First-principles data

| Crystal | System | Theory | Remark | Binding energy to the surface (negative if bound) [eV] |
|---|---|---|---|---|
| SiMe2(NMe2)2 adsorbed on fluorinated β-Ga2O3(010), with 2.9 terminal F and 8.7 bridging F per nm² | coverage 0.73 per nm², intact | RPBE-D3//r2SCAN+rVV10 | not checked against measurements; the surface is metastable, as it has a lower form | -1.79 |